Computed values

When a (10-10) slab of hafnium sulfide HfS2 [P-3m1, No. 164] (1T, 15.7 Å slab cleaved along a stepped path, in-plane cell 3.63 × 11.75 Å, Hf at 1.58 Å below the top atomic layer's outermost atom) is calculated with r²SCAN+rVV10 (remark: may depend on the slab's thickness), the Bader charge is 2.16 e and the shortest Hf-S distance is 2.406 Å.
When a (010) slab of zirconium silicide ZrSi2 [Cmcm, No. 63] (C49, cell axes c < a < b, slab thickness 22.3 Å, stepped cleavage cut, 3.67 × 7.37 Å surface cell, Si atom lying 0.08 Å under the top atom of one face) is calculated with DFT-r2SCAN, the Bader charge is -0.11 e and the shortest Si-Si distance is 2.326 Å.
We ran DFT-r2SCAN on a (110) slab of barium zirconium oxide BaZrO3 [Pm-3m, No. 221] (Pm-3m perovskite, slab thickness 17.8 Å, stepped cut, 5.95 × 8.41 Å lateral supercell, O lying 1.09 Å under the outermost atom) and found that its Bader charge is -1.41 e and its shortest O-Zr distance is 2.115 Å.
We ran DFT-r2SCAN on a (111) slab of aluminum antimonide AlSb [F-43m, No. 216] (21.4 Å slab with stepped termination, surface cell a = 8.73 Å, b = 8.73 Å, γ = 60°, one of its two surfaces, Sb site at depth 0.10 Å from the outermost atom) (remark: the clean faces are a reconstruction, which may need heat to form; may depend on the slab's thickness) and found that its Bader charge is -1.72 e and its shortest Sb-Al distance is 2.715 Å.
When the (111) surface of PbS [Fm-3m] (17.3 Å slab, with a stepped cut in a cell of 8.45 × 8.45 Å at 60°, on one of the slab's two faces, for the outermost S atom) is calculated with DFT-r2SCAN (remark: may depend on the slab's thickness), the Bader charge is -0.97 e and the shortest S-Pb distance is 2.705 Å.
We ran DFT-r2SCAN on a (111) slab of titanium oxide TiO2 [P4_2/mnm, No. 136] (rutile-type structure, 15.3 Å slab, with a stepped cut in a cell of 5.46 × 10.69 Å at 102°, for the outermost O atom) (remark: may depend on the slab's thickness; the clean faces are a reconstruction, which may need heat to form) and found that its Bader charge is -1.04 e and its shortest O-Ti distance is 1.804 Å.
We ran DFT-r2SCAN on a (111) slab of hafnium carbide HfC [Fm-3m, No. 225] (16.1 Å slab with stepped termination, surface cell a = 6.56 Å, b = 6.56 Å, γ = 60°, one of its two surfaces, Hf site at depth 1.12 Å from the outermost atom) (remark: r2SCAN probably overstates the clean faces' magnetism; may depend on the slab's thickness) and found that its Bader charge is 1.61 e, its shortest Hf-C distance is 2.125 Å and its atomic magnetic moment is 0.24 μB.